First-principles data

With r²SCAN+rVV10, we obtain for the copper indium phosphide Cu6InP3 [Pmm2] an energy above competing phases of 33 meV/atom and a cohesive energy of 3.92 eV/atom.
Calculations on the bismuth zirconium iridium oxide Bi3ZrIr4O14 [R-3m] with r²SCAN yield an energy above competing phases of 45 meV/atom and a states at Fermi level of 0.36 per eV per atom.
Calculations on Cs2TeI4Cl2 [C2/m] with r²SCAN yield an energy above competing phases of 13 meV/atom.
With r²SCAN+rVV10, we obtain for Mg3SiPN5 [P2_1] an energy above competing phases of 31 meV/atom.
Calculations on the cerium europium erbium nitride Ce3EuErN5 [P2_1/m] with r²SCAN yield an energy above competing phases of 16 meV/atom and a states at Fermi level of 0.74 per eV per atom.
Calculations on the barium manganese nitride BaMn2N2 [I4/mmm] with r²SCAN yield an energy above competing phases of 12 meV/atom.
With r²SCAN+rVV10, we obtain for the copper indium telluride Cu5InTe4 [P1] an energy above competing phases of 33 meV/atom and a states at Fermi level of 0.11 per eV per atom.
Calculations on the copper iron rhodium oxide Cu3FeRh4O9 [P-6m2] with r²SCAN+U yield an energy above competing phases of 16 meV/atom.
With r²SCAN+U+rVV10, we obtain for TiAsO3 [C2] an energy above competing phases of 37 meV/atom.
With r²SCAN+rVV10, we obtain for the tantalum bismuth phosphide Ta7BiP [C2/m] an energy above competing phases of 24 meV/atom, a cohesive energy of 7.45 eV/atom and a states at Fermi level of 0.55 per eV per atom.
With r²SCAN, we obtain for phosphorus oxynitride [P1] an energy above competing phases of 242 meV/atom.
Calculations on germanium disulfide [Cc] with r²SCAN+rVV10 yield an energy above competing phases of 205 meV/atom.